## Ge3Sn8C (P3m1), biaxial ε∥ = -1.5%, (0001) plane
PET-OMat-S (machine-learned potential) results
energy relative to the unstrained cell: 3.675 meV/atom
mean in-plane stress, positive in tension: -1.324 GPa

## YCrFeCoC (Pmmm), (001) plane strained biaxially by -4.5%, remaining dimensions unchanged
HSE06 results
computed band gap: 0.0 eV

## Ca6SO2F6 (P-31m)
rVV10 results
elastic constant C33: 125.1 GPa
elastic constant C44: 52.79 GPa
Poisson's ratio (Hill average): 0.285

## intermetallic PtNiCu2Al6 (P3m1)
TM results
remark: doubtful: it includes the strain energy of another functional's geometry
energy of formation: -0.4 eV per atom

## intermetallic MnPd8 (I4/mmm), opposite spins on successive (101) layers
HSE06 results
remark: doubtful
energy relative to the ferromagnetic start: 135.6 meV per Mn atom

## V5PtC2 (Immm)
r2SCAN results
density of states within about 0.2 eV of the Fermi level: 0.910 states/eV per atom

## Bi2InGaC2O2 (P3m1)
PBEsol results
volume: 16 Å³ per atom

## Al2In2NPAs2 (Pmm2)
r2SCAN results
volume: 21 Å³ per atom

## intermetallic Ru3Ni7 (C2/m)
PBEsol results
energy of formation: 0.1 eV per atom

## Cs6RbKAg4P4 (Cm)
HSE06 results
remark: doubtful: it includes the strain energy of another functional's geometry
energy of formation: -0.3 eV per atom

## Ga7Ge5 (Cm)
PBEsol results
energy of formation: 0.1 eV per atom

## 3R delafossite YCuO2, biaxial ε∥ = -2.4%, (10-10) plane
r2SCAN results
energy relative to the unstrained cell: 15.68 meV/atom
mean in-plane stress, positive in tension: -6.813 GPa

## Hf3Ta2WN6 (hafnium tantalum tungsten nitride) (P3m1), uniaxial strain ε = -3% along [11-20]
PBEsol results
volume: 11 Å³ per atom

## AgCu2TiSe4 (I-42m)
PBEsol+DMFT results
largest lasting moment of a d shell in the paramagnet: 0.069 μB
largest instantaneous moment of a d shell: 1.512 μB
mass enhancement of the quasiparticles: 1.012

## MgYPd4SnPb (C2/m)
SCAN results
density of states within about 0.4 eV of the Fermi level: 0.405 states/eV per atom

## C6H8N2O4S (P21/m)
rev-vdW-DF2 results
remark: doubtful
hole mass (harmonic mean over directions): 7.573 m_e

## Zr4TaN4 (I4/m)
PET-OMat-S (machine-learned potential) results
elastic constant C44: 102.8 GPa
Poisson's ratio (Hill average): 0.272
longitudinal speed of sound in a polycrystal: 6.634 km/s
transverse speed of sound in a polycrystal: 3.714 km/s
elastic Debye temperature: 522.6 K

## 6H-carborundum, +1.8% shear deformation between [11-20] and [1-100]
HSE06 results
mean distance to the nearest neighbour: 1.875 Å
shortest distance from Si to its first shell of neighbours: 1.874 Å
longest distance from Si to its first shell of neighbours: 1.889 Å

## Ti2N2S (Cmc21), uniaxial strain ε = -1% along [001]
PBEsol results
energy relative to the unstrained cell: 0.365 meV/atom
uniaxial stress, positive in tension: -0.665 GPa

## Sn4C2AsSe (P-6m2)
PBEsol results
volume: 18 Å³ per atom

## intermetallic Ni12AlAgCu2 (P-1), biaxial ε∥ = -1.5%, (010) plane
MACE-MPA-0 (machine-learned potential) results
volume: 11 Å³ per atom

## A15 triniobium aluminide (Pm-3n), at a pressure of 4.5 GPa
HISS results
computed band gap: 0.0 eV
experiment: Nb3Al (Pm-3n) at ambient pressure: band gap = 0 eV (a metal, no gap)

## SrPbH2O2ClBr (P3m1), uniaxial strain ε = +0.8% along [11-20]
GLLB-SC results
hole mass (harmonic mean over directions): 2.272 m_e

## PtTaCl6 (platinum tantalum chloride) (C2/m)
SevenNet-0 (machine-learned potential) results
remark: doubtful: it includes the strain energy of another functional's geometry
energy of formation: -1.0 eV per atom